DFT results

Task: estimate the DFT-PBEsol result for lead zirconium hafnium oxide (Pb3Zr2HfO9) (Pm).
Answer: average distance from the Hf site to its 5 nearest neighbors 2.062 Å

Q: What does DFT (LDA) give for ordered PbHf0.5Ti0.5O3 (P4mm) (remark: doubtful)?
A: The average distance from the Hf site to its 5 nearest neighbors is 2.008 Å.